Simulation summary

Task: estimate the r2SCAN result for SrRhPdSn2 (#129).
Answer: volume per atom 22.8 A^3/atom